Calculations on the WSi2(110)–single-layer WSSe (S side down) interface with r²SCAN+rVV10 with HSE06 band edges (remark: this method failed a lab check: a barrier's change between two contacts, against spectra) yield a Φ_Bn of 0.436 eV and a Φ_Bp of 1.494 eV.
Calculations on L12 Ni3Si(100)/tetragonal BaSrTi2O6(110) [perovskite (100)] with r²SCAN+rVV10 with HSE06 band edges (remark: this method failed a lab check: a barrier's change between two metals on one substrate) yield a Φ_Bn of 0.40 eV and a Φ_Bp of 2.90 eV.